DFT results

According to HSE06, H interstitial near the GeO2–Ge(001) interface (7.7 Å into the Ge from interface 2, bonded to 2 Ge at charge +1, bonded to 1 Ge at charge -1) (remark: one site in one model; this method missed its lab check) has an A_iso(73Ge) of the atom with the highest spin population, q = 0 of -99.7 MHz.

At the HSE06 level, a regular Si–Si bond with 2 extra F near the interface of SiO2 on Si0.5Ge0.5(001) strained to the silicon lattice (1.6 Å into the Si0.5Ge0.5 from interface 1) (remark: one site in one model; this method missed its lab check) shows an A_iso(73Ge) of the atom with the highest spin population, q = +1 of -112.8 MHz.